{"formula": "SiCl4 adsorbed on Mo(110), with half a layer of O in threefold hollows (2×1)", "case": "coverage 0.89 per nm², intact", "xc": "r²SCAN+rVV10", "remark": "at best metastable, as a reacted form is lower in r2SCAN+rVV10", "nearest nonbonded approach of adsorbate Cl to surface Mo [Å]": 3.45, "largest Δr(Si–Cl) upon adsorption [Å]": 0.013}